Simulation summary

At the r2SCAN level, LaMn2P2 in I4/mmm shows a La 5d PDOS at E_F (states/eV/La atom) of 0.68, a La 4f PDOS at E_F (states/eV/La atom) of 0.055, a Mn 3d PDOS at E_F (states/eV/Mn atom) of 0.59 and a P 3p PDOS at E_F (states/eV/P atom) of 0.043.
At the r2SCAN level, HfTaN in C2/m shows a Hf 5d PDOS at E_F (states/eV/Hf atom) of 0.17, a Ta 5d PDOS at E_F (states/eV/Ta atom) of 0.33 and a N 2p PDOS at E_F (states/eV/N atom) of 0.047.
According to r2SCAN, Nb2Ni2Pt in P4/mbm has a Nb 4d PDOS at E_F (states/eV/Nb atom) of 0.90, a Ni 3d PDOS at E_F (states/eV/Ni atom) of 0.42 and a Pt 5d PDOS at E_F (states/eV/Pt atom) of 0.29.
At the r2SCAN level, CuMoRh2 in Pmmn shows a Mo 4d PDOS at E_F (states/eV/Mo atom) of 0.61, a Rh 4d PDOS at E_F (states/eV/Rh atom) of 0.41 and a Cu 3d PDOS at E_F (states/eV/Cu atom) of 0.14.
According to r2SCAN, Au5Rb in P6/mmm has an Au 5d PDOS at E_F (states/eV/Au atom) of 0.069.
At the r2SCAN level, CuMgSc4 in P4/mmm shows a Sc 3d PDOS at E_F (states/eV/Sc atom) of 0.80 and a Cu 3d PDOS at E_F (states/eV/Cu atom) of 0.10.
According to r2SCAN, AcCoGeH in P4/nmm has an Ac 6d PDOS at E_F (states/eV/Ac atom) of 0.51, an Ac 5f PDOS at E_F (states/eV/Ac atom) of 0.088, a Co 3d PDOS at E_F (states/eV/Co atom) of 0.66, a Ge 4s PDOS at E_F (states/eV/Ge atom) of 0.012, a Ge 4p PDOS at E_F (states/eV/Ge atom) of 0.24 and a H 1s PDOS at E_F (states/eV/H atom) of 0.017.
According to r2SCAN, TaNb14Rh in Cmmm has a Ta 5d PDOS at E_F (states/eV/Ta atom) of 1.14, a Nb 4d PDOS at E_F (states/eV/Nb atom) of 1.02 and a Rh 4d PDOS at E_F (states/eV/Rh atom) of 0.41.
At the r²SCAN+rVV10 level, Au4BaBi4 in P4_2/nmc shows a Ba 5d PDOS at E_F (states/eV/Ba atom) of 0.44, an Au 5d PDOS at E_F (states/eV/Au atom) of 0.10, a Bi 6s PDOS at E_F (states/eV/Bi atom) of 0.044 and a Bi 6p PDOS at E_F (states/eV/Bi atom) of 0.56.
At the r2SCAN level, Cu3Fe in P4/mmm shows a Fe 3d PDOS at E_F (states/eV/Fe atom) of 0.82 and a Cu 3d PDOS at E_F (states/eV/Cu atom) of 0.12.
At the r2SCAN level, CaMg2 in Fd-3m shows a Ca 3d PDOS at E_F (states/eV/Ca atom) of 0.79.
At the r2SCAN level, Ag3Au6Zn in P2_1/m shows an Ag 4d PDOS at E_F (states/eV/Ag atom) of 0.043, an Au 5d PDOS at E_F (states/eV/Au atom) of 0.087 and a Zn 3d PDOS at E_F (states/eV/Zn atom) of 0.005.
At the r2SCAN level, AlAu4Ge3Sr2 in P-4m2 shows a Sr 4d PDOS at E_F (states/eV/Sr atom) of 0.37, an Au 5d PDOS at E_F (states/eV/Au atom) of 0.12, an Al 3p PDOS at E_F (states/eV/Al atom) of 0.39, a Ge 4s PDOS at E_F (states/eV/Ge atom) of 0.054 and a Ge 4p PDOS at E_F (states/eV/Ge atom) of 0.47.
At the r2SCAN level, Sr2Au3Zn4Sn in P-4m2 shows a Sr 4d PDOS at E_F (states/eV/Sr atom) of 0.76, an Au 5d PDOS at E_F (states/eV/Au atom) of 0.064, a Zn 3d PDOS at E_F (states/eV/Zn atom) of 0.006, a Sn 5s PDOS at E_F (states/eV/Sn atom) of 0.040 and a Sn 5p PDOS at E_F (states/eV/Sn atom) of 0.46.
At the r²SCAN+rVV10 level, CSSeTa2 in P3m1 shows a Ta 5d PDOS at E_F (states/eV/Ta atom) of 0.29, a C 2p PDOS at E_F (states/eV/C atom) of 0.065, a Se 4p PDOS at E_F (states/eV/Se atom) of 0.17 and a S 3p PDOS at E_F (states/eV/S atom) of 0.11.
According to r2SCAN, CaMg6Zr in P4/mmm has a Ca 3d PDOS at E_F (states/eV/Ca atom) of 0.79 and a Zr 4d PDOS at E_F (states/eV/Zr atom) of 1.28.
According to r²SCAN+rVV10, CuNb2Te4 in P3m1 has a Cu 3d PDOS at E_F (states/eV/Cu atom) of 0.076, a Nb 4d PDOS at E_F (states/eV/Nb atom) of 1.24, a Te 5s PDOS at E_F (states/eV/Te atom) of 0.010 and a Te 5p PDOS at E_F (states/eV/Te atom) of 0.15.
At the r2SCAN level, Ag2RhSr4 in C2/m shows a Sr 4d PDOS at E_F (states/eV/Sr atom) of 0.56, a Rh 4d PDOS at E_F (states/eV/Rh atom) of 0.18 and an Ag 4d PDOS at E_F (states/eV/Ag atom) of 0.025.
At the r²SCAN+rVV10 level, Br6La4Si in Pbam shows a La 5d PDOS at E_F (states/eV/La atom) of 0.85, a La 4f PDOS at E_F (states/eV/La atom) of 0.084, a Si 3p PDOS at E_F (states/eV/Si atom) of 0.049 and a Br 4p PDOS at E_F (states/eV/Br atom) of 0.034.
At the r2SCAN level, AuBaGe2SiSr in Fmmm shows a Ba 5d PDOS at E_F (states/eV/Ba atom) of 0.17, a Sr 4d PDOS at E_F (states/eV/Sr atom) of 0.19, an Au 5d PDOS at E_F (states/eV/Au atom) of 0.029, a Ge 4s PDOS at E_F (states/eV/Ge atom) of 0.002, a Ge 4p PDOS at E_F (states/eV/Ge atom) of 0.15 and a Si 3p PDOS at E_F (states/eV/Si atom) of 0.13.
According to r2SCAN, MoNiGa in Imma has a Mo 4d PDOS at E_F (states/eV/Mo atom) of 0.76, a Ni 3d PDOS at E_F (states/eV/Ni atom) of 0.68, a Ga 4s PDOS at E_F (states/eV/Ga atom) of 0.018 and a Ga 4p PDOS at E_F (states/eV/Ga atom) of 0.13.
According to r2SCAN, CuPS in Pnma has a Cu 3d PDOS at E_F (states/eV/Cu atom) of 0.012, a P 3p PDOS at E_F (states/eV/P atom) of 0.051 and a S 3p PDOS at E_F (states/eV/S atom) of 0.018.
At the r2SCAN level, Ir2LaPtY2Zn3 in Amm2 shows a La 5d PDOS at E_F (states/eV/La atom) of 0.69, a La 4f PDOS at E_F (states/eV/La atom) of 0.096, an Y 4d PDOS at E_F (states/eV/Y atom) of 0.64, an Ir 5d PDOS at E_F (states/eV/Ir atom) of 0.31, a Pt 5d PDOS at E_F (states/eV/Pt atom) of 0.13 and a Zn 3d PDOS at E_F (states/eV/Zn atom) of 0.008.
At the r2SCAN level, La5NiZn4 in P4/mmm shows a La 5d PDOS at E_F (states/eV/La atom) of 1.17, a La 4f PDOS at E_F (states/eV/La atom) of 0.12, a Ni 3d PDOS at E_F (states/eV/Ni atom) of 0.44 and a Zn 3d PDOS at E_F (states/eV/Zn atom) of 0.018.
At the r2SCAN level, CrFeRbS3 in P2_1/m shows a Fe 3d PDOS at E_F (states/eV/Fe atom) of 0.53, a Cr 3d PDOS at E_F (states/eV/Cr atom) of 0.042 and a S 3p PDOS at E_F (states/eV/S atom) of 0.044.
According to r2SCAN, Pd3Zn2Zr2 in C2/m has a Zr 4d PDOS at E_F (states/eV/Zr atom) of 1.05, a Pd 4d PDOS at E_F (states/eV/Pd atom) of 0.18 and a Zn 3d PDOS at E_F (states/eV/Zn atom) of 0.012.
According to r2SCAN, Ce3N8Nd4Sm in R-3m has a Ce 5d PDOS at E_F (states/eV/Ce atom) of 0.20, a Ce 4f PDOS at E_F (states/eV/Ce atom) of 1.78, a Nd 5d PDOS at E_F (states/eV/Nd atom) of 0.31, a Sm 5d PDOS at E_F (states/eV/Sm atom) of 0.17 and a N 2p PDOS at E_F (states/eV/N atom) of 0.043.
At the r2SCAN level, Al4BaLa in F-43m shows a Ba 5d PDOS at E_F (states/eV/Ba atom) of 0.47, a La 5d PDOS at E_F (states/eV/La atom) of 0.63, a La 4f PDOS at E_F (states/eV/La atom) of 0.11 and an Al 3p PDOS at E_F (states/eV/Al atom) of 0.30.
At the r2SCAN level, BaLaPd10 in Pmmm shows a Ba 5d PDOS at E_F (states/eV/Ba atom) of 0.18, a La 5d PDOS at E_F (states/eV/La atom) of 0.22, a La 4f PDOS at E_F (states/eV/La atom) of 0.031 and a Pd 4d PDOS at E_F (states/eV/Pd atom) of 1.00.
At the r2SCAN level, Ta4Ti3W2 in P-1 shows a Ti 3d PDOS at E_F (states/eV/Ti atom) of 1.33, a Ta 5d PDOS at E_F (states/eV/Ta atom) of 0.79 and a W 5d PDOS at E_F (states/eV/W atom) of 0.58.
At the r2SCAN level, Ag4AuCa in F-43m shows a Ca 3d PDOS at E_F (states/eV/Ca atom) of 0.33, an Ag 4d PDOS at E_F (states/eV/Ag atom) of 0.052 and an Au 5d PDOS at E_F (states/eV/Au atom) of 0.038.
According to r2SCAN, S12TeY6 in R-3 has an Y 4d PDOS at E_F (states/eV/Y atom) of 0.031, a Te 5s PDOS at E_F (states/eV/Te atom) of 0.017, a Te 5p PDOS at E_F (states/eV/Te atom) of 0.005 and a S 3p PDOS at E_F (states/eV/S atom) of 0.21.